DFT results

## barium magnesium phosphide Ba2MgP2 (Ibam, no. 72)
r²SCAN+rVV10 results
mean Bader effective charge QB of Ba: 1.31 e
mean Bader effective charge QB of Mg: 1.58 e
mean Bader effective charge QB of P: -2.11 e

## PbAlBrCl4 (C2/m)
r²SCAN+rVV10 results
conduction-band effective mass along b: 0.27 m₀
me* at 9° from [101]: 7.5 m₀

## rubidium manganese fluoride RbMnF4 (P2_1/c, no. 14)
HSE06 results
computed band gap Eg: 3.75 eV

## Sr2HoCu2GaO7 (Ima2)
HSE06 results
remark: 4f moments left out
largest sphere-integrated Cu moment magnitude: 0.67 Bohr magnetons

## chromium tin sulfide Cr3SnS8 (R-3m, no. 166)
r2SCAN results
average volume per atom: 19.9 A^3/atom

## Sc5CoRh4 (P4/mmm)
r2SCAN results
bulk elastic modulus: 139 GPa

## V2WMo (Fm-3m)
r2SCAN results
ε1 at 633 nm: 0.06
Im(ε) at 633 nm: 27

## SrCa2Sn3Te6 (C2/m)
r²SCAN+rVV10 results
average volume per atom: 33.2 A^3/atom

## MgPt3Zn2 intermetallic (P4/mmm, no. 123)
r2SCAN results
unscreened plasma energy of the conduction electrons: 6.90 eV
lowest bare plasma energy over all polarisations: 6.70 eV
lowest plasmon energy ħω_pl: 14.92 eV
quasi-static Q_LSPR (−ε1/ε2) at 633 nm: 0.44
percentage of solar radiation absorbed by an opaque slab: 34 %
VLT (10 nm film): 29 %

## Ni2ZnIn2 intermetallic (Immm, no. 71)
r2SCAN results
heat of formation: -0.16 eV/atom

## CuHgNiF6 (P42nm)
r²SCAN+U results
per-atom electron population of the occupied Cu(3d) states: 9.1
centroid of the occupied Cu 3d PDOS (E_VBM = 0): -3.17 eV
per-atom electron population of the occupied Hg(5d) states: 9.9
centroid of the occupied Hg 5d PDOS (E_VBM = 0): -4.14 eV
per-atom electron population of the occupied Ni(3d) states: 8.1
centroid of the occupied Ni 3d PDOS (E_VBM = 0): -2.03 eV

## calcium lanthanum hafnium oxide CaLa2HfO6 (R3, no. 146)
r2SCAN results
bulk elastic modulus: 115 GPa

## LaPdZn intermetallic (Pnma, no. 62)
r2SCAN results
remark: metallic, and in good metals electrons carry most of the heat
K/G: 5.44
speed of longitudinal sound waves: 3.48 km/s
shear wave velocity: 1.34 km/s
Debye sound velocity vD: 1.52 km/s
ΘD: 162 K
minimum lattice thermal conductivity κ_min: 0.44 W/mK

## Hf2NbMn8Al (P3m1)
r2SCAN results
maximum spin moment within an atomic sphere: 3.03 Bohr magnetons

## Y10In3Sn3 intermetallic (P-62m, no. 189)
r2SCAN results
heat of formation: -0.71 eV/atom

## C3H5AgOS2 (P2_1/c, no. 14)
r²SCAN+rVV10 results
conduction-band effective mass: 2.30 m₀

## CaAgGa4 intermetallic (Cmcm, no. 63)
r2SCAN results
shortest Ag–Ga distance: 2.61 Å
minimum Ga–Ga interatomic distance: 2.65 Å
shortest Ca–Ga distance: 2.93 Å

## K3Yb(PO4)2 (C2/m)
r2SCAN results
Yb-projected spin moment magnitude from a calculation with spin-orbit coupling: 0.86 Bohr magnetons
net spin moment with SOC: 0.92 μB per formula unit

## Na4Au2BiAs (Amm2)
r2SCAN results
energy spacing of the two uppermost valence bands: 0.14 eV

## Au8In2Si (Cm)
r2SCAN results
heat of formation: -0.07 eV/atom

## AsClS4Sb2 (C2/m, no. 12)
r²SCAN+rVV10 results
shortest As–S distance: 2.46 Å
shortest Sb–S distance: 2.46 Å
shortest As–Cl distance: 2.73 Å

## As2Br2Hg3 (P-1, no. 2)
r²SCAN+rVV10 results
ΔE_hull: 26 meV/atom
E_coh: 1.90 eV/atom
ρ_calc: 7.88 g cm⁻³
formation energy with SOC: -0.284 eV/atom

## Ni5Rh6Ga intermetallic (Immm, no. 71)
r²SCAN+SOC results
magnetocrystalline anisotropy coefficient: 2.20 MJ/m³
magnetic anisotropy ΔE: 0.19 meV per magnetic atom
magnetic anisotropy field HK: 7.8 T
magnetic hardness parameter: 2.35
upper limit of the energy product: 99 kJ/m³
spin magnetization: 0.71 T

## scandium ruthenium tin silicide Sc3Ru3Sn2Si (P-62m, no. 189)
r2SCAN results
average volume per atom: 17.5 A^3/atom